compound, theory, remark, valence offset (film less substrate) [eV], conduction offset (film less substrate) [eV]
cuprous oxide (111)/ruthenium diarsenide (010) heterojunction, r²SCAN+rVV10 with HSE06 band edges, -, -0.04, 0.91
"F-43m SiGe(110) on P-4m2 InGaP2(100) [zincblende (110)], fit 3", r²SCAN+rVV10 with dielectric-dependent hybrid r²SCAN band edges, this method missed its lab check, 0.63, -0.25
CaNb₂O₄(100)/AlGaAs₂(100) [zincblende (110)] heterojunction, r²SCAN+rVV10 with HSE06 band edges, -, 0.80, 1.14
RbAgO(110)/lanthanum fluoride selenide (0001) heterojunction, r²SCAN+rVV10 with HSE06 band edges, -, -0.39, 0.04